DFT results

Q: What does r²SCAN+rVV10 give for Au3AlCl6 (space group C2/m)?
A: The net spin moment is 0.00 μB/atom.

Q: What does DFT (PBE) give for NaTcO3 (space group Pnma)?
A: The net spin moment is 0.00 μB/atom.

Q: What does r²SCAN+rVV10 give for triclinic Na2RuO6H6 (space group P-1, No. 2)?
A: The net spin moment is 0.00 μB/atom.

Task: estimate the r2SCAN meta-GGA result for tetragonal intermetallic Ba5Pt2Tl (space group I4/mcm, No. 140).
Answer: net spin moment 0.00 μB/atom

Task: estimate the r²SCAN+rVV10 result for rhombohedral rubidium plutonium fluoride (Rb2PuF6) (space group R-3m, No. 166) (remark: the magnetic order is undecided).
Answer: net spin moment 0.44 μB/atom

Q: What does r2SCAN meta-GGA give for NaLaGe (space group P-62m)?
A: The net spin moment is 0.00 μB/atom.

Q: What does r²SCAN+U give for trigonal beryllium molybdenum oxide (BeMoO4) (space group P3_121, No. 152)?
A: The net spin moment is 0.00 μB/atom.

Q: What does DFT (PBE) give for Zn2SiS4 (space group I-4)?
A: The net spin moment is 0.00 μB/atom.

Task: estimate the r2SCAN meta-GGA result for cubic cesium potassium molybdenum fluoride (Cs2KMoF6) (space group Fm-3m, No. 225) (remark: the magnetic order is undecided).
Answer: net spin moment 0.00 μB/atom

Q: What does r2SCAN meta-GGA give for monoclinic V2O2F (space group C2/c, No. 15)?
A: The net spin moment is 0.00 μB/atom.

Task: estimate the HSE06 hybrid DFT result for rhombohedral potassium fluoride (KF3) (space group R-3m, No. 166).
Answer: net spin moment 0.00 μB/atom

Q: What does r2SCAN meta-GGA give for Cs2MgAs2 (space group P3121)?
A: The net spin moment is 0.00 μB/atom.

Task: estimate the DFT (PBE) result for monoclinic lanthanum yttrium oxide (La2Y4O9) (space group C2/m, No. 12).
Answer: net spin moment 0.00 μB/atom

Q: What does r2SCAN meta-GGA give for monoclinic Ga3Li3Te2O12 (space group P2, No. 3)?
A: The net spin moment is 0.00 μB/atom.

Task: estimate the r2SCAN meta-GGA result for Pt3Sb (space group I4/mmm).
Answer: net spin moment 0.00 μB/atom

Q: What does DFT (PBE) give for triclinic Be2H7P3O8 (space group P1, No. 1)?
A: The net spin moment is 0.00 μB/atom.

Task: estimate the r2SCAN meta-GGA result for trigonal rubidium sodium beryllium fluoride (RbNaBeF4) (space group P3, No. 143).
Answer: net spin moment 0.00 μB/atom

Q: What does r2SCAN meta-GGA give for monoclinic cesium cobalt oxide (Cs2CoO2) (space group C2/c, No. 15)?
A: The net spin moment is 0.00 μB/atom.

When Fe2C (ε) is measured, the saturation moment per atom is 1.15 μB.
Task: estimate the r2SCAN meta-GGA result for Fe2C (space group Pnnm) (remark: the magnetic order is undecided).
Answer: net spin moment 1.28 μB/atom

Q: What does r2SCAN meta-GGA give for hexagonal Ni2Y3Ge3Si (space group P-62m, No. 189)?
A: The net spin moment is 0.00 μB/atom.

Task: estimate the r2SCAN meta-GGA result for Co3OF5 (space group P21/m).
Answer: net spin moment 0.00 μB/atom

Q: What does r2SCAN meta-GGA give for Rb4CoO2F3 (space group Cmmm)?
A: The net spin moment is 0.00 μB/atom.

Task: estimate the r²SCAN+U result for tetragonal CrGeSbO6 (space group P4_2nm, No. 102).
Answer: net spin moment 0.00 μB/atom

Q: What does r2SCAN meta-GGA give for cubic rubidium potassium aluminum fluoride (Rb2KAlF6) (space group Fm-3m, No. 225)?
A: The net spin moment is 0.00 μB/atom.